Simulation summary

1. O-site F dopant in low-density a-InGaZnO4 (5.24 g/cc), on a threefold-coordinated O site with Ga (1.80, 1.87 Å) and Zn (1.95 Å) neighbors in the pristine host: HSE06 hybrid DFT (remark: a learned potential made the glass; not checked against measurements; one site in one model) reaction energy ΔE for V_O (charge 0) + ½F2 → filled site (charge +1) with E_F at the conduction band minimum (negative if favourable) -4.10 eV, reaction energy ΔE for V_O (charge +2) + ½F2 → filled site (charge +1) with E_F at the conduction band minimum (negative if favourable) -3.98 eV